DFT results

We ran WC on FeCoNi (space group Imm2) (remark: doubtful: it includes the strain energy of another functional's geometry) and found that its formation energy is 0.01 eV per atom.

When HfZrN (space group Cmmm) is calculated with PBE, the formation energy is -1.26 eV per atom.

When Hf2IrAgSn2 (space group R3m) is calculated with SCAN (remark: doubtful: it includes the strain energy of another functional's geometry), the formation energy is -0.65 eV per atom.

When Na2Zr3Cl8 (space group R3m) is calculated with r2SCAN, the formation energy is -1.90 eV per atom.

When ZrPtSi2 (space group Pmma) is calculated with r2SCAN, the formation energy is -0.69 eV per atom.

We ran PET-OMat-S (machine-learned potential) on Mg3SSe2 (space group I-4m2) and found that its formation energy is -1.30 eV per atom.

When Fe2GeO5 (space group Cmc2_1) is calculated with PBE+U, the formation energy is -1.70 eV per atom.

We ran PBEsol on AgCdC12 (space group P6/mmm) and found that its formation energy is 0.22 eV per atom.